CaPdAuZn (R3m) by PBEsol → ΔEf -0.56 eV/atom
trigonal CdAl2SnO6 (cadmium aluminum tin oxide) (P-3m1) by SevenNet-0+D3(BJ) (machine-learned potential) → ΔEf -2.12 eV/atom
Hf2GaAl3 (R-3m) by WC → ΔEf -0.46 eV/atom
orthorhombic ordered Ga0.2Al0.8N (Imm2) by PET-MAD-S 1.6 (machine-learned potential) → ΔEf -1.44 eV/atom
monoclinic Y6CrIn2N3 (yttrium chromium indium nitride) (C2/m) by HSE06 → ΔEf -1.00 eV/atom
MoGe2 (P6222) by r²SCAN → ΔEf -0.05 eV/atom
tetragonal AgIn3As2Te2 (P-4m2) by LDA → ΔEf -0.19 eV/atom
Al8In (I4/mmm) by PET-OMat-S (machine-learned potential) → ΔEf 0.07 eV/atom
tetragonal intermetallic Al2LaPtGa (I4mm) by PBEsol → ΔEf -0.90 eV/atom
triclinic Zn4Al3GaP4O4 (P1) by r²SCAN → ΔEf -1.16 eV/atom
HfZrTi2Si4 (Pm) by HSE06 → ΔEf -0.88 eV/atom
K2MgBr2I2 (I4/mmm) by SevenNet-0 (machine-learned potential) → ΔEf -1.60 eV/atom
Rb2TeBr3Cl3 (Cm) by SevenNet-l3i5 (machine-learned potential) → ΔEf -1.24 eV/atom
HfAuCoZn (F-43m) by PBEsol (remark: not the ground state) → ΔEf -0.26 eV/atom
trigonal Hf2NbTe6 (hafnium niobium telluride) (P-31m) by PET-OMat-S (machine-learned potential) (remark: doubtful: it includes the strain energy of another functional's geometry) → ΔEf -0.67 eV/atom
cubic intermetallic Y2PtAu (Fm-3m) by PBEsol → ΔEf -1.01 eV/atom
Zr5TiZn2In4 (I4/mmm) by r²SCAN → ΔEf -0.35 eV/atom
orthorhombic ordered Zn0.5Cd0.5At2 (P222_1), 2/2 SL by r²SCAN → ΔEf -0.81 eV/atom
tetragonal Li2CdSnTe4 (lithium cadmium tin telluride) (I-4) by HSE06 → ΔEf -0.68 eV/atom
tetragonal Hf2Ti2N3 (hafnium titanium nitride) (I4/mmm) by optB86b-vdW (remark: doubtful: it includes the strain energy of another functional's geometry) → ΔEf -1.71 eV/atom
CuAlSn2O6 (R3) by OFR2 → ΔEf -1.72 eV/atom
In3Al2PAs4 (R3m) by AM05 (remark: doubtful: it includes the strain energy of another functional's geometry) → ΔEf -0.27 eV/atom
B2 VRu (Pm-3m) by LDA → ΔEf -0.19 eV/atom
tetragonal AgGa3P2Se2 (P-4m2) by LDA → ΔEf -0.38 eV/atom
tetragonal intermetallic Sc2Pd4ZnGa (P4/mmm) by r²SCAN → ΔEf -0.85 eV/atom
hexagonal KCaCO3F (P-6m2) by r²SCAN → ΔEf -2.64 eV/atom
CaB2O4 (Cccm) by SevenNet-l3i5 (machine-learned potential) → ΔEf -2.62 eV/atom; vs measured: CaB2O4 (orthorhombic, Pbcn): formation enthalpy -2031 kJ/mol
tetragonal In2GaAlAs4 (indium gallium aluminum arsenide) (P-4m2) by r²SCAN → ΔEf -0.44 eV/atom
tetragonal Fr2KSbH2F4 (I4/mmm) by PBEsol → ΔEf -1.69 eV/atom
monoclinic PbGe2Si5 (Cm) by r²SCAN → ΔEf 0.14 eV/atom
orthorhombic TiCuZnGe (titanium copper zinc germanide) (Pmmm) by PBEsol → ΔEf -0.35 eV/atom
orthorhombic GaAl5P3As3 (Pmm2) by PET-OMAD-S (machine-learned potential) → ΔEf -0.47 eV/atom